With DFT-r2SCAN, we obtain for the Ni-Al compound NiAl (space group P213) an average Bader volume per Ni atom of 18.2 Å³ and an average Bader volume per Al atom of 5.8 Å³.

With r²SCAN+rVV10, we obtain for Tl3Y2SbSe6 (space group C2/m) an average Bader volume per Tl atom of 30.4 Å³, an average Bader volume per Y atom of 15.4 Å³, an average Bader volume per Sb atom of 22.0 Å³ and an average Bader volume per Se atom of 33.0 Å³.

Calculations on rubidium thallium chloride (Rb4TlCl5) (space group I4/m) with r²SCAN+rVV10 yield an average Bader volume per Rb atom of 28.6 Å³, an average Bader volume per Tl atom of 33.8 Å³ and an average Bader volume per Cl atom of 38.3 Å³.

With r²SCAN+U, we obtain for LaZnFeSnO6 (space group Pc) an average Bader volume per La atom of 17.2 Å³, an average Bader volume per Zn atom of 11.0 Å³, an average Bader volume per Fe atom of 7.9 Å³, an average Bader volume per Sn atom of 9.9 Å³ and an average Bader volume per O atom of 12.9 Å³.